Within HSE06, a neutral S vacancy (next to 1 Hf and 2 Sn) in a sheet of Hf2SnS6 (27-atom cell) is found to have a calculated maximum gap around the Fermi energy of 1.303 eV and a calculated E_gap (HOMO-LUMO) of 1.303 eV. Ga substituting for Ge (site 2 of 2) in HfZrGe2O8 (I-4) (25% Ga) was studied in BLYP, where its net spin magnetic moment per cell equals 1 μB and its maximum site-projected spin moment equals 0.124 μB. rhombohedral InGaNAs (R3m) was studied in PET-MAD-S 1.6 (machine-learned potential), where its lowest optical phonon frequency at Γ (imaginary shown as negative) equals 76.29 cm^-1. Within LDA, the (100) facet of orthorhombic TiNiSi (t_film = 12.3 Å) is found to have an electronic density of states near the Fermi level (within about 0.2 eV) of 0.624 states/eV per atom.